Calculated properties

## (101)-oriented alpha-cristobalite SiO2 with 4.9 Q3 Si-OH surface sites per nm², band of the Si-O stretch of OH bonded to Si (mixed with the bend of OH bonded to Si; motion of the slab's own bonds; one mode per cell) at the reacting site before the step O-MoCl3(OH)* + H2O → O-MoCl2(OH)2* + HCl (earlier: MoCl5 binds at O-H and loses Cl as HCl, then H2O replaces the grafted group's Cl with OH, releasing HCl), supercell cross-section 1.6 nm²
DFT (PBEsol) results
remark: such values missed their lab check in r2SCAN+rVV10
harmonic frequency: 910 cm^-1